Calculated properties

amorphous In-Zn oxide (In:Zn = 2:1), O atom (bonded to 3 In and 1 Zn; 2.97 Å from the defect) at interstitial H (charge -1; as a hydroxyl; nearest metals Zn at 2.4 Å, Zn at 2.6 Å, In at 2.7 Å, In at 2.8 Å and In at 2.8 Å) | r2SCAN meta-GGA (remark: such values missed their lab check; a learned potential made the glass; it may ionize in a larger cell; metals trap two of the electrons, and in HSE06 such forms are almost never as stable as charge +1) | electric quadrupole coupling constant C_Q of the O-17 nucleus 2.65 MHz | asymmetry parameter of the nuclear quadrupole interaction 0.65
indium zinc oxide (amorphous, 5 In per 1 Zn), O atom (neighbours Zn at 2.11 Å (which has 5 O), Zn at 2.16 Å (4 O), In at 2.17 Å (5 O), In at 2.18 Å (3 O); 2.62 Å from the defect) at an O vacancy (charge 0; the missing O was bonded to 2 In and 1 Zn; nearest metals In at 1.2 Å, In at 2.1 Å, Zn at 2.2 Å, Zn at 3.1 Å and In at 3.4 Å) | LAK on r2SCAN geometries (remark: such values missed their lab check; a learned potential made the glass) | electric quadrupole coupling constant C_Q of the O-17 nucleus -4.40 MHz | asymmetry parameter of the nuclear quadrupole interaction 0.03
gallium zinc oxide (amorphous, 1 Ga per 1 Zn), O atom (bonded to 2 Ga and 1 Zn at 1.85 to 1.96 Å), quenched structure 8, no defects | HSE06 on r2SCAN geometries (remark: such values missed their lab check; a learned potential made the glass) | electric quadrupole coupling constant C_Q of the O-17 nucleus 5.32 MHz
In-Ga-Zn oxide (amorphous, 3:2:1 metal atomic ratio), O atom (bonded to 1 In, 2 Ga and 1 Zn; 2.88 Å from the defect) at an O vacancy with two H 2.1 and 4.1 Å away (charge +2; as one H on metal and a hydroxyl; the missing O was bonded to 1 In and 2 Ga; the metals nearest to the vacant site are Ga at 2.4 Å, In at 2.5 Å, Ga at 2.6 Å, In at 3.2 Å and In at 3.3 Å) | HSE06 on r2SCAN geometries (remark: such values missed their lab check; a learned potential made the glass; the sign means little, as η is near 1) | electric quadrupole coupling constant C_Q of the O-17 nucleus 2.35 MHz
In-Ga-Zn oxide (amorphous, 1:3:6 metal atomic ratio), O atom (bonded to 1 Ga and 2 Zn; 3.22 Å from the defect) at interstitial H (charge +1; as a hydroxyl; nearest metals Ga at 2.5 Å, Zn at 2.6 Å, In at 3.0 Å, Zn at 3.0 Å and Zn at 3.1 Å) | LAK on r2SCAN geometries (remark: such values missed their lab check; a learned potential made the glass) | electric quadrupole coupling constant C_Q of the O-17 nucleus -2.92 MHz
In-Ga-Zn oxide (amorphous, 5:1:6 metal atomic ratio), O atom (bonded to 3 In and 1 Zn; 2.71 Å from the defect) at interstitial H (charge -1; as H on metal; nearest metals Zn at 1.6 Å, In at 2.0 Å, In at 3.3 Å, In at 3.3 Å and Zn at 3.4 Å) | LAK on r2SCAN geometries (remark: such values missed their lab check; a learned potential made the glass; usually not the lowest form at this charge) | electric quadrupole coupling constant C_Q of the O-17 nucleus 2.07 MHz
In-Ga-Zn oxide (amorphous, 1:3:2 metal atomic ratio), O atom (bonded to 1 In, 1 Ga and 1 Zn at 1.95 to 2.10 Å), quenched structure 8, no defects | r2SCAN meta-GGA (remark: such values missed their lab check; a learned potential made the glass) | electric quadrupole coupling constant C_Q of the O-17 nucleus 4.75 MHz | asymmetry parameter of the nuclear quadrupole interaction 0.24
amorphous In-Ga-Zn oxide (In:Ga:Zn = 4:1:1), O atom (neighbours In at 2.02 Å (which has 5 O), In at 2.03 Å (6 O), Zn at 2.09 Å (5 O); 3.99 Å from the defect) at an O vacancy (charge +2; the missing O was bonded to 4 In; nearest metals In at 2.0 Å, In at 2.6 Å, In at 2.6 Å, In at 2.7 Å and In at 3.6 Å) | HSE06 on r2SCAN geometries (remark: such values missed their lab check; a learned potential made the glass; includes a lasting rearrangement of the glass; the sign means little, as η is near 1) | electric quadrupole coupling constant C_Q of the O-17 nucleus -4.10 MHz | asymmetry parameter of the nuclear quadrupole interaction 0.94
amorphous In-Ga oxide (In:Ga = 1:5), O atom (bonded to 1 In and 2 Ga; 3.23 Å from the defect) at an O vacancy holding two H (charge 0; as two H on metals; the missing O was bonded to 3 Ga; nearest metals Ga at 1.9 Å, Ga at 1.9 Å, Ga at 2.1 Å, Ga at 3.1 Å and Ga at 3.6 Å) | r2SCAN meta-GGA (remark: such values missed their lab check; a learned potential made the glass) | electric quadrupole coupling constant C_Q of the O-17 nucleus 4.99 MHz | asymmetry parameter of the nuclear quadrupole interaction 0.60
amorphous In-Ga-Zn oxide (In:Ga:Zn = 3:1:2), O atom (bonded to 1 In, 1 Ga and 2 Zn; 3.05 Å from the defect) at interstitial H (charge -1; as H on metal; nearest metals Ga at 1.7 Å, In at 1.9 Å, In at 2.3 Å, Zn at 3.2 Å and Ga at 3.5 Å) | HSE06 on r2SCAN geometries (remark: such values missed their lab check; a learned potential made the glass; usually not the lowest form at this charge) | electric quadrupole coupling constant C_Q of the O-17 nucleus -2.29 MHz
a-In2O3, O atom (bonded to 3 In; to 4 In without the defect; 2.53 Å from the defect) at an O vacancy with one H 2.6 Å away (charge -1; as H on metal; the missing O was bonded to 4 In; the metals nearest to the vacant site are In at 1.8 Å, In at 2.1 Å, In at 2.3 Å, In at 3.0 Å and In at 3.9 Å) | r2SCAN meta-GGA (remark: such values missed their lab check; a learned potential made the glass; it may ionize in a larger cell; metals trap two of the electrons, and in HSE06 such forms are almost never as stable as charge +1) | electric quadrupole coupling constant C_Q of the O-17 nucleus -4.76 MHz | asymmetry parameter of the nuclear quadrupole interaction 0.82
In-Ga-Zn oxide (amorphous, 3:1:1 metal atomic ratio), O atom (bonded to 3 In and 1 Zn; 2.73 Å from the defect) at interstitial H (charge -1; as H on metal; nearest metals In at 1.8 Å, In at 2.3 Å, In at 2.7 Å, In at 3.0 Å and Ga at 3.2 Å) | LAK on r2SCAN geometries (remark: such values missed their lab check; a learned potential made the glass; usually not the lowest form at this charge) | electric quadrupole coupling constant C_Q of the O-17 nucleus 2.69 MHz
amorphous Ga-Zn oxide (Ga:Zn = 5:1), O atom (bonded to 3 Ga; 2.50 Å from the defect) at an O vacancy with one H 2.1 Å away (charge -1; as H on metal; the missing O was bonded to 3 Ga; the metals nearest to the vacant site are Ga at 1.5 Å, Ga at 1.6 Å, Ga at 2.1 Å, Ga at 3.2 Å and Zn at 3.3 Å) | HSE06 on r2SCAN geometries (remark: such values missed their lab check; a learned potential made the glass; metals trap two of the electrons) | electric quadrupole coupling constant C_Q of the O-17 nucleus 5.37 MHz
indium gallium oxide (amorphous, 1 In per 2 Ga), O atom (of a hydroxyl; neighbours Ga at 1.85 Å (which has 4 O), In at 2.15 Å (6 O); H at 0.974 Å; 0.97 Å from the defect) at interstitial H (charge +1; as a hydroxyl; nearest metals Ga at 2.4 Å, In at 2.6 Å, In at 2.7 Å, In at 3.0 Å and Ga at 3.1 Å) | LAK on r2SCAN geometries (remark: such values missed their lab check; a learned potential made the glass; the sign means little, as η is near 1) | electric quadrupole coupling constant C_Q of the O-17 nucleus -7.01 MHz | asymmetry parameter of the nuclear quadrupole interaction 0.95
a-Ga2O3, O atom (bonded to 3 Ga; 3.26 Å from the defect) at interstitial H (charge -1; as H on metal; nearest metals Ga at 1.5 Å, Ga at 2.6 Å, Ga at 2.6 Å, Ga at 2.7 Å and Ga at 3.4 Å) | LAK on r2SCAN geometries (remark: such values missed their lab check; a learned potential made the glass; usually not the lowest form at this charge) | electric quadrupole coupling constant C_Q of the O-17 nucleus 4.80 MHz
indium zinc oxide (amorphous, 1 In per 2 Zn), O atom (bonded to 1 In and 3 Zn; 3.06 Å from the defect) at an O vacancy holding two H (charge 0; as two H on metals; the missing O was bonded to 1 In and 3 Zn; nearest metals Zn at 1.9 Å, Zn at 2.0 Å, In at 2.1 Å, Zn at 2.7 Å and Zn at 2.9 Å) | LAK on r2SCAN geometries (remark: such values missed their lab check; a learned potential made the glass) | electric quadrupole coupling constant C_Q of the O-17 nucleus 1.42 MHz
In-Ga-Zn oxide (amorphous, 2:3:1 metal atomic ratio), O atom (bonded to 2 In and 1 Ga at 1.85 to 2.12 Å), quenched structure 4, no defects | HSE06 on r2SCAN geometries (remark: such values missed their lab check; a learned potential made the glass) | electric quadrupole coupling constant C_Q of the O-17 nucleus 4.69 MHz
In-Ga-Zn oxide (amorphous, 1:1:4 metal atomic ratio), O atom (bonded to 1 In, 1 Ga and 2 Zn; to 1 In, 1 Ga and 1 Zn without the defect; 3.20 Å from the defect) at an O vacancy holding one H (charge -1; as H on metal; the missing O was bonded to 1 In, 1 Ga and 2 Zn; nearest metals Ga at 1.9 Å, Zn at 2.1 Å, In at 2.4 Å, Zn at 2.6 Å and In at 3.3 Å) | r2SCAN meta-GGA (remark: such values missed their lab check; a learned potential made the glass; it may ionize in a larger cell; metals trap two of the electrons, and in HSE06 such forms are almost never as stable as charge +1; the sign means little, as η is near 1) | electric quadrupole coupling constant C_Q of the O-17 nucleus -3.25 MHz | asymmetry parameter of the nuclear quadrupole interaction 0.96
gallium zinc oxide (amorphous, 1 Ga per 2 Zn), O atom (neighbours Zn at 1.91 Å (which has 4 O), Zn at 1.92 Å (4 O), Zn at 1.99 Å (4 O), Zn at 2.05 Å (4 O); 3.51 Å from the defect) at an O vacancy holding one H (charge +1; as H on metal; the missing O was bonded to 1 Ga and 3 Zn; nearest metals Ga at 1.8 Å, Zn at 2.0 Å, Zn at 2.3 Å, Zn at 3.1 Å and Ga at 3.4 Å) | r2SCAN meta-GGA (remark: such values missed their lab check; a learned potential made the glass; includes a lasting rearrangement of the glass) | electric quadrupole coupling constant C_Q of the O-17 nucleus 1.87 MHz | asymmetry parameter of the nuclear quadrupole interaction 0.72
indium zinc oxide (amorphous, 1 In per 3 Zn), O atom (bonded to 1 In and 3 Zn at 1.92 to 2.13 Å), quenched structure 7, no defects | r2SCAN meta-GGA (remark: such values missed their lab check; a learned potential made the glass) | electric quadrupole coupling constant C_Q of the O-17 nucleus -1.96 MHz | asymmetry parameter of the nuclear quadrupole interaction 0.78
In-Ga-Zn oxide (amorphous, 1:2:1 metal atomic ratio), O atom (bonded to 1 In and 2 Ga; 2.88 Å from the defect) at an O vacancy holding two H (charge 0; as two H on metals; the missing O was bonded to 2 Ga and 1 Zn; nearest metals Ga at 1.7 Å, Zn at 2.6 Å, Ga at 2.6 Å, Ga at 3.1 Å and Ga at 3.1 Å) | r2SCAN meta-GGA (remark: such values missed their lab check; a learned potential made the glass; includes a lasting rearrangement of the glass) | electric quadrupole coupling constant C_Q of the O-17 nucleus 5.20 MHz | asymmetry parameter of the nuclear quadrupole interaction 0.56
amorphous In-Ga oxide (In:Ga = 2:1), O atom (bonded to 2 In and 2 Ga; 3.12 Å from the defect) at an O vacancy (charge 0; the missing O was bonded to 2 In and 2 Ga; nearest metals In at 1.7 Å, Ga at 1.7 Å, In at 2.1 Å, Ga at 2.9 Å and Ga at 3.6 Å) | LAK on r2SCAN geometries (remark: such values missed their lab check; a learned potential made the glass; includes a lasting rearrangement of the glass) | electric quadrupole coupling constant C_Q of the O-17 nucleus 1.75 MHz
indium gallium oxide (amorphous, 1 In per 1 Ga), O atom (of a hydroxyl; neighbours Ga at 2.12 Å (which has 4 O), In at 2.15 Å (6 O), In at 2.24 Å (6 O); H at 0.978 Å; 0.98 Å from the defect) at an O vacancy holding two H (charge +2; as one H on metal and a hydroxyl; the missing O was bonded to 2 In and 2 Ga; nearest metals Ga at 2.0 Å, In at 2.3 Å, Ga at 2.3 Å, In at 3.0 Å and In at 3.3 Å) | LAK on r2SCAN geometries (remark: such values missed their lab check; a learned potential made the glass) | electric quadrupole coupling constant C_Q of the O-17 nucleus -5.65 MHz | asymmetry parameter of the nuclear quadrupole interaction 0.48
In-Ga-Zn oxide (amorphous, 2:1:1 metal atomic ratio), O atom (bonded to 2 Ga and 1 Zn; 2.79 Å from the defect) at interstitial H (charge -1; as a hydroxyl; nearest metals Zn at 2.4 Å, Zn at 2.4 Å, Ga at 2.8 Å, In at 2.9 Å and Ga at 3.0 Å) | HSE06 on r2SCAN geometries (remark: such values missed their lab check; a learned potential made the glass; it may ionize in a larger cell; metals trap two of the electrons, and in HSE06 such forms are almost never as stable as charge +1) | electric quadrupole coupling constant C_Q of the O-17 nucleus 4.93 MHz